Computed values

According to HISS, a neutral Be vacancy defect in orthorhombic BeZnS2 (space group Pna21, no. 33) (supercell of 32 atoms) has a calculated widest gap near the Fermi level of 4.116 eV, a calculated gap between filled and empty levels of 0.239 eV, a net spin moment of the cell of 2 μB and a largest spin moment on one atom of 0.401 μB.